| Formula | System | Method | Remark | Work function Φ [eV] |
|---|---|---|---|---|
| cupric oxide | ultrathin sheet | PBE | - | 4.95 |
| NiSnO2Cl2 | sheet, +1.5% uniaxial strain along a shortest lattice vector, other dimensions held | LDA | doubtful | 4.78 |
| Cd₂Sn₂S₃Te | ultrathin sheet | LDA | doubtful | 4.58 |
| InSbTe₃ | ultrathin sheet | PBEsol | - | 5.09 |
| Sn₂SiTe₄Se₂ | ultrathin sheet | rSCAN | - | 5.34 |
| niobium disulfide | ultrathin sheet, cell parameters taken from NbSe₂ | PBEsol | - | 6.23 |
| HfWSTe₃ | ultrathin sheet | LDA | doubtful | 5.17 |
| Ga₂Se₂Te | ultrathin sheet | r2SCAN | doubtful | 5.19 |
| ZrSeTe | sheet, +1% biaxial strain in its plane | PBE | - | 4.85 |
| ZrHfSe₁₀ | ultrathin sheet | PBEsol | doubtful | 5.00 |
| TiSeTe | ultrathin sheet | HSEsol | doubtful: this k-mesh is coarse for a metal | 4.81 |
| WNbS₄ | ultrathin sheet | PBE | - | 5.90 |